Simulation summary

When Se substituting for Ta in fergusonite gadolinium tantalate (space group C2/c) (1/4 substitution) is calculated with r2SCAN meta-GGA, the total spin magnetic moment of the cell is 27 μ_B and the largest atomic spin magnetic moment is 6.751 μ_B.
We ran DFT (PBEsol) on a neutral Zn-on-Ni antisite (site 1 of 2) in Ni6ZnSn (space group P-6m2) (24-atom cell) (remark: doubtful) and found that its total spin magnetic moment of the cell is 0.000 μ_B.
We ran r2SCAN+D3(BJ) on Sb substituting for Se in AgSe₂NbO₇ (space group Cmcm) (1/8 substitution) and found that its total spin magnetic moment of the cell is 1 μ_B and its largest atomic spin magnetic moment is 0.249 μ_B.
When Ba substituting for Cs (next to 6 H) in Cs₃H₂Br (space group P-3m1) (1/12 substitution) is calculated with DFT (PBEsol) (remark: doubtful), the total spin magnetic moment of the cell is 0.445 μ_B and the largest atomic spin magnetic moment is 0.009 μ_B.
When a neutral vacancy on the Al sublattice (site 2 of 4) in Ga₄Al₄N₇P (space group Cm) (32-atom host supercell) is calculated with DFT (PBEsol) (remark: doubtful: a label or description may not fit the structure that was computed), the total spin magnetic moment of the cell is 0.361 μ_B and the largest atomic spin magnetic moment is 0.156 μ_B.
When Cl substituting for Se in RbAg₃Se₂ (space group P-3m1) (1/12 substitution) is calculated with DFT (PBEsol), the total spin magnetic moment of the cell is 1 μ_B and the largest atomic spin magnetic moment is 0.161 μ_B.
We ran DFT (PBEsol) on Mg substituting for Sc in ScRh₃C (space group Pm-3m) (1/8 substitution) (remark: doubtful: the moment doesn't fit the electron count, so bands are partly filled on this k-mesh) and found that its total spin magnetic moment of the cell is 0.724 μ_B and its largest atomic spin magnetic moment is 0.032 μ_B.
We ran optPBE-vdW on As substituting for Te in CdHg₃Se₃Te (space group R3m) (1/4 substitution) (remark: doubtful) and found that its total spin magnetic moment of the cell is 0.011 μ_B and its largest atomic spin magnetic moment is 0.001 μ_B.
We ran SCAN on a neutral vacancy on the Mg sublattice (site 2 of 4) in Mg₄Sn₃Ge₃O₁₆ (space group P3m1) (26-atom host supercell) and found that its total spin magnetic moment of the cell is 2 μ_B and its largest atomic spin magnetic moment is 0.339 μ_B.
When Rh substituting for Zn in LiNbO3-type ZnTiO3 (space group R3c) (1 in 8) is calculated with DFT (PBEsol), the total spin magnetic moment of the cell is 1 μ_B and the largest atomic spin magnetic moment is 0.353 μ_B.
We ran r2SCAN+rVV10 on a neutral Se-on-Ga antisite defect (site 1 of 4) in Ga₄Al₄Se₇S (space group P3m1) (48-atom host supercell) and found that its total spin magnetic moment of the cell is 1 μ_B and its largest atomic spin magnetic moment is 0.278 μ_B.
We ran r2SCAN meta-GGA on a neutral vacancy on the Ta sublattice in Ba₃SrTa₂O₉ (space group P6₃/m) (30-atom host supercell) (remark: doubtful: the cell, or its vacuum, may be too small for this result) and found that its total spin magnetic moment of the cell is 1 μ_B and its largest atomic spin magnetic moment is 0.311 μ_B.
When Ni substituting for Cu (site 1 of 3) in AgCu3In4Te8 (space group P1) (1 in 6) is calculated with r2SCAN meta-GGA, the total spin magnetic moment of the cell is 1 μ_B and the largest atomic spin magnetic moment is 0.849 μ_B.
We ran DFT-LDA on a neutral Cu-on-Sn antisite defect in CuSnBiSe₃ (space group P2₁/m) (24-atom host supercell) (remark: doubtful) and found that its total spin magnetic moment of the cell is 0.001 μ_B and its largest atomic spin magnetic moment is 0.000 μ_B.
We ran DFT (PBEsol) on Ge substituting for P in langasite-type Pb₃Mn₃P₂TeO₁₄ (1/4 substitution) (remark: not the ground state) and found that its total spin magnetic moment of the cell is 29 μ_B and its largest atomic spin magnetic moment is 4.069 μ_B.
We ran DFT (PBEsol) on a neutral I vacancy (next to 1 Cs, 3 In and 2 Tl) in CsTlIn2I4 (space group P2/m) (32-atom cell) and found that its total spin magnetic moment of the cell is 1 μ_B and its largest atomic spin magnetic moment is 0.151 μ_B.
When Fe substituting for Mn in H₄MnPO₅F (space group P-1) (1/4 substitution) is calculated with r2SCAN meta-GGA, the total spin magnetic moment of the cell is 19 μ_B and the largest atomic spin magnetic moment is 4.429 μ_B.
When Fe substituting for Si in zircon-type hafnium orthosilicate (1/8 substitution) is calculated with r2SCAN meta-GGA, the total spin magnetic moment of the cell is 4 μ_B and the largest atomic spin magnetic moment is 3.055 μ_B.
We ran r2SCAN meta-GGA on Sr substituting for Y in M'-YTaO4 (space group P2/c) (1 in 4) and found that its total spin magnetic moment of the cell is 0.960 μ_B and its largest atomic spin magnetic moment is 0.090 μ_B.
When Mo substituting for In in AgInTe2 (space group I-42d) (1 in 8) is calculated with Hartree-Fock, the total spin magnetic moment of the cell is 1 μ_B and the largest atomic spin magnetic moment is 0.945 μ_B.
When Sb substituting for Te in manganese(II) telluride (space group I-4m2) (1/16 substitution) is calculated with TASK (remark: doubtful), the total spin magnetic moment of the cell is 1 μ_B.
We ran DFT-LDA on Zn substituting for Ge in orthorhombic magnesium germanium nitride (space group Pna2₁) (1/8 substitution) and found that its total spin magnetic moment of the cell is 1.986 μ_B and its largest atomic spin magnetic moment is 0.157 μ_B.
We ran DFT (PBEsol) on Zn substituting for In (next to 1 Cl and 5 I) in In₄ClI₃ (space group Cmmm) (1/16 substitution) (remark: doubtful) and found that its total spin magnetic moment of the cell is 0.333 μ_B and its largest atomic spin magnetic moment is 0.115 μ_B.
When Se substituting for Br in CsBeBr3 (space group R3m) (1 in 27) is calculated with SOGGA11, the total spin magnetic moment of the cell is 1 μ_B and the largest atomic spin magnetic moment is 0.484 μ_B.